Crystal; Symmetry; Case; Theory; Atomic volume [Å³/atom]
tetragonal MgSr2Ge2O7; P-421m; ε_[001] = -0.5%, uniaxial; r²SCAN; 14.8
orthorhombic Sn8AuPd; C222; biaxially strained by -1% in the (001) plane; PBEsol; 23.9